DFT results

formula	symmetry	functional	remark	result
monoclinic Sc₃SeTe₂	C2/m	DFT-r2SCAN	-	G 37.5 GPa; E 95.8 GPa; Poisson ratio (ν) 0.28; calculated density 5.46 g cm⁻³; B 71.2 GPa; universal anisotropy index (5G_V/GR + KV/KR − 6) 1.3
La2Ga3Ge2	C2/m	DFT-r2SCAN	-	4p-projected electron count per Ga site in the occupied bands 2.0; occupied Ga 4p band center relative to the Fermi level -3.69 eV; 4s-projected electron count per Ge site in the occupied bands 1.3; occupied Ge 4s band center relative to the Fermi level -8.51 eV; 4p-projected electron count per Ge site in the occupied bands 2.7; occupied Ge 4p band center relative to the Fermi level -2.74 eV
tetragonal BiTe₃Y₄	I4/mmm	r2SCAN+rVV10	metallic, and in good metals electrons carry most of the heat	bulk modulus divided by modulus of rigidity 2.14; longitudinal acoustic velocity 4.03 km/s; shear sound velocity 2.16 km/s; mean sound velocity vm 2.41 km/s; Debye temperature TD 233 K; lower limit of lattice thermal conductivity 0.49 W/(m K)
Ta2NbSe4	C2/m	DFT-r2SCAN	-	single-crystal elastic constant C46 11.4 GPa